Computed values

- Li₂BiNbO₆ (space group R3̄), point defect Sn_{Nb}, 1 in every 4 substituted: WC net spin moment of the cell 0.994 μB, largest spin moment on one atom 0.092 μB
- Zr₄AlPb (space group P6̄m2), point defect Sc_{Zr} (next to 2 Al, 3 Pb and 6 Zr), 1 in every 24 substituted: DFT (PBEsol) lattice constant a 4.981 Å, lattice constant c 5.900 Å, mean distance from the doped site to its 11 nearest neighbours 3.094 Å, change in volume per atom 0.013 %
- (111) Pd surface (space group Fm3̄m), 20.1 Å thick: DFT (PBEsol) mean distance to the nearest neighbour 2.741 Å, distance between the film's outermost nuclei 17.91 Å, shortest distance between two atoms 2.739 Å
- Ga2NP (space group P3m1), Se substituting for P, 1 in 9: r2SCAN meta-GGA substitution energy 0.0 eV
- (110) TiMoN surface (space group I4₁md), 5.9 Å thick: DFT (PBEsol) work function 3.6 eV
- BaAg₂O₂ (space group I4₁/amd): DFT (PBEsol) volume 18 Å³ per atom
- (112̄0) ordered Ta₀.₅Nb₀.₅C surface (space group R3̄m), 7.9 Å thick: r2SCAN meta-GGA work function 3.8 eV
- PtCuAl₂ (space group P2₁): PET-MAD-S 1.6 (machine-learned potential) volume 14 Å³ per atom
- rhombohedral Sb, neutral point defect Bᵢ, 32-site supercell, all Δμ = 0 relative to the elemental phases: vdW-DF-C09 (remark: doubtful: it includes the strain energy of another functional's geometry) defect formation energy 2.8 eV
- (100) rutile VO₂ surface, 11.3 Å thick: DFT (PBEsol) density of states within about 0.2 eV of the Fermi level 0.466 states/eV per atom, spin polarisation near the Fermi level 84.83 %, largest spin moment on one atom 1.243 μB
- (100) PdF₄ surface (space group I4₁md), 6.6 Å thick: DFT (PBEsol) mean distance to the nearest neighbour 1.895 Å, distance between the film's outermost nuclei 6.083 Å, shortest distance between two atoms 1.850 Å
- Ga₃As₂P (space group I4̄m2): r2SCAN meta-GGA lattice constant a 3.958 Å, lattice constant c 16.76 Å, density 4.933 g/cm³, mean distance to the nearest neighbour 2.413 Å, shortest distance between two atoms 2.386 Å
- HfZrNb₂O₈ (space group Pm), neutral point defect V_{O} (next to 2 Hf, 1 Nb and 1 Zr), 24-site supercell, all Δμ = 0 relative to the elemental phases: DFT-LDA (remark: doubtful: it includes the strain energy of another functional's geometry) defect formation energy 6.4 eV
- ordered Ge₀.₅Si₂.₅N₄ (space group Pm), neutral point defect Siᵢ, 28-site supercell, all Δμ = 0 relative to the elemental phases: WC (remark: doubtful: it includes the strain energy of another functional's geometry) defect formation energy 2.4 eV
- HfSeTe (space group P3m1), Sb substituting for Se, 1 in 9: vdW-DF density of states within about 0.4 eV of the Fermi level 0.237 states/eV per atom
- NaLuO2 (space group I41/amd), (001) surface, 5.0 Å film: DFT (PBE) surface energy 0.9 J/m²